Calculated properties

With DFT (r2SCAN), we obtain for Fe3Ga2SiGe3 (space group Cmcm, orthorhombic) a ΔE_f of 0.08 eV/atom.
Calculations on ZrMnCu4 (space group F-43m) with hybrid DFT (HSE06) (remark: doubtful: it includes the strain energy of another functional's geometry) yield a ΔE_f of -0.07 eV/atom.
With DFT (PBEsol), we obtain for Cd4Al3GaBi4Te4 (space group R3m, rhombohedral) a ΔE_f of -0.15 eV/atom.
Calculations on Rb2Pt3Se4 (space group Fmmm, orthorhombic) with WC yield a ΔE_f of -0.65 eV/atom.
Calculations on Ta3Cu2 (space group I4/mmm, tetragonal) with hybrid DFT (HSE06) yield a ΔE_f of 0.04 eV/atom.
Calculations on SrCaGeO4 (space group Cmcm) with DFT (PBEsol) (remark: doubtful: it relaxed to a cell whose proportions differ from the given one's by over 8%) yield a ΔE_f of -2.57 eV/atom.
With DFT (LDA), we obtain for Zr3Ni2Si4 (space group C2/m, monoclinic) (remark: doubtful: it includes the strain energy of another functional's geometry) a ΔE_f of -0.94 eV/atom.
With AM05, we obtain for Hf3Ir3Co3Al2In (space group Imm2, orthorhombic) (remark: doubtful: it includes the strain energy of another functional's geometry) a ΔE_f of -0.67 eV/atom.
With rMS-RPBEl, we obtain for LaGaAl2O6 (space group P-1) (remark: doubtful: it includes the strain energy of another functional's geometry) a ΔE_f of -2.68 eV/atom.
With DFT (PBEsol), we obtain for Hg7Se2Te5 (space group Cm, monoclinic) a ΔE_f of -0.16 eV/atom.
Calculations on Y2ScAlO6 (space group R-3, rhombohedral) with DFT (r2SCAN) yield a ΔE_f of -3.74 eV/atom.
Calculations on YSc5C2 (space group C2/m, monoclinic) with DFT (r2SCAN) yield a ΔE_f of -0.39 eV/atom.